compound	symmetry	case	method	remark	(+1/0) thermodynamic transition level above the valence band edge [eV]
C	Fd3̄m	Nb substitutional (Nb_C)	G0W0@r2SCAN + r2SCAN relaxation energies	less sure for a partly filled d or f shell; the host's gap may be too narrow; not converged with the cell's size; not checked against measurements	2.74